Compound  System  Method  Result
wurtzite AlN  point defect Y_Al  r2SCAN meta-GGA  minimum Y–N interatomic distance in charge state +1 2.14 angstrom; magnitude of the Y displacement from its lattice site for defect charge +1 0.17 angstrom; minimum Y–N interatomic distance in charge state 0 2.16 angstrom; magnitude of the Y displacement from its lattice site for defect charge 0 0.06 angstrom
h-BN  point defect Y_B  r2SCAN+rVV10  minimum Y–N interatomic distance in charge state +1 2.10 angstrom; magnitude of the Y displacement from its lattice site for defect charge +1 1.25 angstrom; minimum Y–N interatomic distance in charge state 0 2.08 angstrom; magnitude of the Y displacement from its lattice site for defect charge 0 1.07 angstrom; minimum Y–N interatomic distance in charge state -1 2.11 angstrom; magnitude of the Y displacement from its lattice site for defect charge -1 1.16 angstrom